Computed values

r²SCAN gives an O atom (bonded to 1 In and 2 Ga at 1.84 to 2.12 Å) (the higher in coupling of 2 such) in amorphous In-Ga-Zn oxide (In:Ga:Zn = 2:2:1) (defect-free, quenched sample 4) (remark: such values missed their lab check; a learned potential made the glass) a C_Q (e²qQ/h) of ¹⁷O of 6.08 MHz and a η_Q of 0.01.
HSE06 on r2SCAN geometries gives an O atom (bonded to 2 In, 1 Ga and 1 Zn; 3.99 Å from the defect) at interstitial H (charge -1; as a hydroxyl; nearest metals Zn at 2.2 Å, Ga at 2.2 Å, Ga at 2.6 Å, Zn at 2.8 Å and In at 3.1 Å) in amorphous InGaZnO4 (remark: such values missed their lab check; a learned potential made the glass; metals trap two of the electrons, and in HSE06 such forms are almost never as stable as charge +1; includes a lasting rearrangement of the glass) a C_Q (e²qQ/h) of ¹⁷O of 3.52 MHz.
HSE06 on r2SCAN geometries gives an O atom (bonded to 2 Ga and 1 Zn; 2.65 Å from the defect) at an O vacancy holding two H (charge 0; as two H on metals; the missing O was bonded to 3 Ga; nearest metals Ga at 1.6 Å, Ga at 2.0 Å, Ga at 2.1 Å, Ga at 3.5 Å and Ga at 3.5 Å) in amorphous Ga-Zn mixed oxide with a molar Ga-to-Zn ratio of 5:1 (remark: such values missed their lab check; a learned potential made the glass) a C_Q (e²qQ/h) of ¹⁷O of 5.62 MHz.
r²SCAN predicts that an O atom (bonded to 1 In, 1 Ga and 1 Zn; 3.60 Å from the defect) at an O vacancy (charge 0; the missing O was bonded to 1 Ga and 2 Zn; nearest metals Zn at 1.5 Å, Ga at 1.6 Å, Zn at 1.8 Å, Zn at 3.4 Å and In at 3.6 Å) in amorphous In-Ga-Zn-O (In:Ga:Zn = 1:1:4) (remark: such values missed their lab check; a learned potential made the glass) has a C_Q (e²qQ/h) of ¹⁷O of 5.12 MHz and a η_Q of 0.49.
r²SCAN gives an O atom (bonded to 3 Ga at 1.84 to 2.00 Å) in amorphous Ga-Zn mixed oxide with a molar Ga-to-Zn ratio of 1:2 (undefected host, quenched structure no. 1) (remark: such values missed their lab check; a learned potential made the glass) a C_Q (e²qQ/h) of ¹⁷O of 4.77 MHz and a η_Q of 0.52.
r²SCAN predicts that an O atom (neighbours Zn at 2.02 Å (which has 3 O), Zn at 2.10 Å (4 O), Zn at 2.11 Å (5 O), In at 2.17 Å (5 O); 2.53 Å from the defect) at an O vacancy holding two H (charge 0; as two H on metals; the missing O was bonded to 1 In and 3 Zn; nearest metals Zn at 2.1 Å, Zn at 2.1 Å, Zn at 2.3 Å, In at 2.3 Å and Zn at 3.2 Å) in amorphous In-Zn oxide (In:Zn = 1:3) (remark: such values missed their lab check; a learned potential made the glass) has a C_Q (e²qQ/h) of ¹⁷O of 4.78 MHz and a η_Q of 0.52.
HSE06 on r2SCAN geometries gives an O atom (bonded to 3 Ga at 1.88 to 1.92 Å) in amorphous In-Ga-Zn-O (In:Ga:Zn = 4:2:3) (undefected host, quenched structure no. 4) (remark: such values missed their lab check; a learned potential made the glass) a C_Q (e²qQ/h) of ¹⁷O of 5.67 MHz.
LAK on r2SCAN geometries gives an O atom (bonded to 1 In, 1 Ga and 2 Zn; 3.13 Å from the defect) at interstitial H (charge +1; as a hydroxyl; nearest metals Zn at 2.3 Å, Ga at 2.4 Å, Ga at 2.7 Å, Zn at 2.9 Å and Zn at 3.1 Å) in amorphous In-Ga-Zn-O (In:Ga:Zn = 1:1:2) (remark: such values missed their lab check; a learned potential made the glass; includes a lasting rearrangement of the glass) a C_Q (e²qQ/h) of ¹⁷O of -2.02 MHz.
r²SCAN gives an O atom (bonded to 3 In and 1 Ga; 3.98 Å from the defect) at interstitial H (charge -1; as H on metal; nearest metals In at 1.8 Å, In at 1.9 Å, Ga at 3.1 Å, In at 3.2 Å and In at 3.4 Å) in amorphous In-Ga oxide (In:Ga = 3:1) (remark: such values missed their lab check; a learned potential made the glass; usually not the lowest form at this charge; includes a lasting rearrangement of the glass) a C_Q (e²qQ/h) of ¹⁷O of -2.53 MHz and a η_Q of 0.74.
HSE06 on r2SCAN geometries gives an O atom (bonded to 2 In and 1 Ga; 2.16 Å from the defect) at interstitial H (charge +1; as a hydroxyl; nearest metals Zn at 2.6 Å, In at 2.6 Å, In at 2.6 Å, Zn at 3.0 Å and Ga at 3.0 Å) in amorphous In-Ga-Zn-O (In:Ga:Zn = 2:1:1) (remark: such values missed their lab check; a learned potential made the glass) a C_Q (e²qQ/h) of ¹⁷O of 4.59 MHz.
HSE06 on r2SCAN geometries gives an O atom (bonded to 2 In and 1 Zn; 3.42 Å from the defect) at an O vacancy (charge 0; the missing O was bonded to 1 In, 2 Ga and 1 Zn; nearest metals In at 1.7 Å, Ga at 2.0 Å, Zn at 2.1 Å, Ga at 2.2 Å and In at 3.7 Å) in amorphous In-Ga-Zn-O (In:Ga:Zn = 3:1:2) (remark: such values missed their lab check; a learned potential made the glass; it may ionize in a larger cell) a C_Q (e²qQ/h) of ¹⁷O of 5.36 MHz.
HSE06 on r2SCAN geometries predicts that an O atom (bonded to 1 In and 2 Ga; 2.69 Å from the defect) at an O vacancy (charge 0; the missing O was bonded to 1 In, 2 Ga and 1 Zn; nearest metals Ga at 1.6 Å, In at 1.6 Å, Zn at 1.9 Å, Ga at 3.2 Å and Ga at 3.2 Å) in amorphous In-Ga-Zn-O (In:Ga:Zn = 1:2:1) (remark: such values missed their lab check; a learned potential made the glass; includes a lasting rearrangement of the glass) has a C_Q (e²qQ/h) of ¹⁷O of 5.59 MHz.